Simulation summary

## SnO, F substituting for O in a sheet, 25% F
GGA-PBEsol results
distance between the outermost atomic planes: 2.559 Å
⟨d⟩ from the doped site to its 4 NNs: 2.368 Å
change in the in-plane area per atom: -1.377 %

## PtSeTe, neutral V_{Te} center (site 1 of 3) in a sheet, cell size N_atoms = 36
GGA-PBE results
distance between the outermost atomic planes: 14.30 Å
average outward relaxation of the first-neighbor shell around the defect: 0.108 Å
maximum displacement of a host atom from its unrelaxed position: 0.187 Å

## tungsten dioxydifluoride, neutral V_{O} center in a sheet, cell size N_atoms = 20
GGA-PBEsol results
distance between the outermost atomic planes: 4.026 Å
maximum displacement of a host atom from its unrelaxed position: 2.321 Å

## Sb2Te3, Br substituting for Te (6-fold site) in a sheet, 16.7% Br
GGA-PBE results
distance between the outermost atomic planes: 7.344 Å
⟨d⟩ from the doped site to its 6 NNs: 3.254 Å
change in the in-plane area per atom: 2.439 %